[r2SCAN] TaSiCSn in P3m1: formation energy = 0.63 eV per atom
[r2SCAN] Hf2TiN3 in C2/c (remark: doubtful: it includes the strain energy of another functional's geometry): formation energy = -1.98 eV per atom